Simulation summary

Crystal & System & Theory & Remark & Result \\
\hline
gas-phase reaction SiCl3(NH2) → SiCl2(NH2) + Cl & - & PBE0-D3(BJ) & - & bond-breaking enthalpy at 298 K 451.9 kJ mol⁻¹; ΔS_rxn at 298 K and 1 bar 140 J/(mol K) \\
gas-phase reaction Fe(C6H6)(chd) → Fe(C6H6) + chd & chd: 1,3-cyclohexadiene & ωB97M-V//PBE0-D3(BJ) & not checked against measurements; the functionals disagree widely; spin-contaminated & bond-breaking enthalpy at 298 K 207.4 kJ mol⁻¹; ΔG_rxn at 298 K and 1 bar 149 kJ mol⁻¹; ΔG_rxn at 500 K and 1 bar 108 kJ mol⁻¹; ΔG_rxn at 700 K and 1 bar 67 kJ mol⁻¹ \\
gas-phase reaction SiMe(OMe)3 → Si(OMe)3 + Me & - & ωB97M-V//PBE0-D3(BJ) & - & bond-breaking enthalpy at 298 K 416.6 kJ mol⁻¹; ΔG_rxn at 298 K and 1 bar 369 kJ mol⁻¹; ΔG_rxn at 500 K and 1 bar 337 kJ mol⁻¹; ΔG_rxn at 700 K and 1 bar 305 kJ mol⁻¹ \\
gas-phase reaction SnCl2(NMe2)2 → SnCl2(NMe2) + NMe2 & - & PBE0-D3(BJ) & not checked against measurements & bond-breaking enthalpy at 298 K 196.7 kJ mol⁻¹; ΔS_rxn at 298 K and 1 bar 214 J/(mol K) \\
the gas-phase reaction MoCl(OH)4 → Mo(OH)4 + Cl & - & ωB97M(2)//PBE0-D3(BJ) & - & bond-breaking enthalpy at 298 K 326.6 kJ mol⁻¹ \\
gas-phase reaction InH2(NEt2) → InH2 + NEt2 & - & PBE0-D3(BJ) & not checked against measurements & bond-breaking enthalpy at 298 K 247.6 kJ mol⁻¹; ΔS_rxn at 298 K and 1 bar 167 J/(mol K) \\
the gas-phase reaction GaH2(NH2) → GaH(NH2) + H & - & CCSD(T)//PBE0-D3(BJ) & not checked against measurements & bond-breaking enthalpy at 298 K 347.8 kJ mol⁻¹ \\
gas-phase reaction HfCl3(NMe2) → HfCl2(NMe2) + Cl & - & CCSD(T)//PBE0-D3(BJ) & not checked against measurements & bond-breaking enthalpy at 298 K 509.3 kJ mol⁻¹ \\
the gas-phase reaction SiF3Br → SiF3 + Br & - & CCSD(T)//PBE0-D3(BJ) & - & bond-breaking enthalpy at 298 K 414.5 kJ mol⁻¹ \\
gas-phase reaction AlH2(NHMe) → AlH2 + NHMe & - & CCSD(T)//PBE0-D3(BJ) & not checked against measurements & bond-breaking enthalpy at 298 K 427.0 kJ mol⁻¹ \\
gas-phase reaction MoO2Cl2(OH2) → MoO2Cl2 + H2O & - & r2SCAN-D4//PBE0-D3(BJ) & this method missed its lab check & bond-breaking enthalpy at 298 K 33.0 kJ mol⁻¹ \\
the gas-phase reaction BiH2Ph → BiH2 + Ph & - & r2SCAN-D4//PBE0-D3(BJ) & not checked against measurements & bond-breaking enthalpy at 298 K 218.3 kJ mol⁻¹ \\